First-principles data

harmonic transition-state theory on optB88-vdW//rev-vdW-DF2 predicts that the reaction IrH(PF3)3* → Ir(PF3)3* + H* on Si-terminated IrSi(011) (axes b < a < c) (remark: the same calculation in rev-vdW-DF2 missed its lab check on barriers) has a log10 of the forward rate constant in s⁻¹ (200 °C) of 12.9, a log10 of the forward rate constant in s⁻¹ (300 °C) of 12.9, a log10 of the forward rate constant in s⁻¹ (400 °C) of 13.0 and a log10 of the backward rate constant in s⁻¹ (300 °C, per site at unit coverages) of 10.3.
r2SCAN+rVV10 predicts that one HF molecule in a-SiCN:H with 39 at.% H (modeled as Si36N22C28H54) (single-cell bottleneck, center-to-nearest-atom distance 2.02 Å in the pristine glass, closest gas–glass approach 1.86 Å between H and H) (remark: not checked against measurements; the glass is a bond-switching model; for the intact gas, which may also react with the glass; a lower path may be missing) has a barrier to permeation (highest point of the easiest path through the glass, relative to the free gas) of -0.20 eV, a barrier to diffusion (highest point of the easiest path through the glass, relative to the lowest site) of 0.54 eV and a zero-point correction to the barrier to permeation of 0.04 eV.
HSE06 on r2SCAN+rVV10 geometries predicts that a slab model of the orthorhombic Pca21 Hf0.5Zr0.5O2 (001) surface (free-standing, 6 cation layers) (polar along c, alternating Hf/Zr cation planes, 26 Å² surface cell with 4 H2O added per face, faces named after the polarization direction as cut) (remark: the same calculation in r2SCAN+rVV10 missed its lab check; the film left that phase as it relaxed, and what it became depends on the search; rough, as the bare film leaves this phase) has an energy change from the bare film (per H2O taken up, negative if favorable) of -0.920 eV.
rev-vdW-DF2 gives Al(iPr-amd) adsorbed on Co(0001) (iPr-amd: N,N'-diisopropylacetamidinate) a shortest bond from adsorbate Al to surface Co of 2.38 Å, a Al-C bond length within the adsorbate of 2.35 Å, a longest C-C bond length within the adsorbate of 1.53 Å, a longest Al-N bond length within the adsorbate of 1.93 Å and a longest C-N bond length within the adsorbate of 1.46 Å.